Simulation summary

Calculations on the $\mathrm{F_{i}}$–$\mathrm{S_{O}}$ center in alpha-quartz SiO$_{2}$ (in its lowest form at each charge) with HSE06 hybrid DFT (remark: the supercell may bias an open shell's anisotropy; not checked against measurements) yield a slope of the formation energy with tensile biaxial strain in the (001) plane (charge 0) of -170 meV/%, a slope of the formation energy with tensile strain under uniaxial stress along [100] (charge 0, minimum over orientations) of -105 meV/% and a slope of the formation energy with tensile strain under uniaxial stress along [100] (charge 0, maximum over orientations) of -41 meV/%.
Calculations on a $\mathrm{Ta_{i}}$ center in α-Al$_{2}$O$_{3}$ (R$\bar{3}$c, rhombohedral) (in its lowest form at each charge) with DD-r2SCAN (remark: the supercell may bias an open shell's anisotropy; not checked against measurements) yield a slope of the formation energy with tensile biaxial strain in the (001) plane (charge +1, Fermi level at the valence band top) of -499 meV/% and a slope of the formation energy with tensile strain under uniaxial stress along [100] (charge +1, Fermi level at the valence band top) of -176 meV/%.